Calculated properties

Compound; Symmetry; Theory; Mean atomic volume [Å³/atom]
ordered NaZn0.5Cd0.5As; #115; DFT-r2SCAN; 21.9